Computed values

r2SCAN run on Al₃Ni₂ [P3̄m1], isolated [0001] wire in vacuum, 1.19 nm in diameter,, wire stoichiometry Al₂₄Ni₁₆, 40-atom 1D unit cell, axial current, 300 K, resolved by projection on spheres around the atoms finished: fraction of the ballistic conductance carried by undercoordinated atoms = 67.0 %
r2SCAN run on cobalt monosilicide [P2₁3], freestanding (111) thin film (t = 0.76 nm), asymmetric 12-layer slab, Co-terminated top cut 0.71 Å above the underlying Si layer, ordered H adlayer of 3 atoms nm⁻² on top, 300 K, transport direction [101̄], atom-resolved by atomic-sphere projection (remark: magnetic here, unlike the bulk, perhaps spuriously; functionals differ widely on its moments; very sensitive to the Fermi level) finished: relative contribution of adsorbed hydrogen to the ballistic conductance = 0.1 %, proportion of the total ballistic conductance G_bal in atomic plane 1 from the top (a plane of cobalt) = 5.8 %, proportion of the total ballistic conductance G_bal in atomic plane 2 from the top (a plane of silicon) = 2.1 %, proportion of the total ballistic conductance G_bal in atomic plane 3 from the top (a plane of cobalt) = 28.4 %, proportion of the total ballistic conductance G_bal in atomic plane 4 from the top (a plane of silicon) = 0.6 %, proportion of the total ballistic conductance G_bal in atomic plane 5 from the top (a plane of cobalt) = 7.0 %